[DFT-PBEsol] tetragonal In2 Rh1 [I4/mcm] (remark: without LO-TO splitting): highest zone-center phonon = 229 cm-1
[PET-OMAD-S (machine-learned potential)] hexagonal Al1 Mg3 Pt2 Y3 [P-62m] (remark: without LO-TO splitting): highest zone-center phonon = 322 cm-1
[MACE-MPA-0 (machine-learned potential)] monoclinic Fe2 Mn1 Pt8 [C2/m] (remark: without LO-TO splitting): highest zone-center phonon = 213 cm-1
[DFT-PBEsol] tetragonal Co1 Fe1 Ni3 [I4mm] (remark: without LO-TO splitting): highest zone-center phonon = 290 cm-1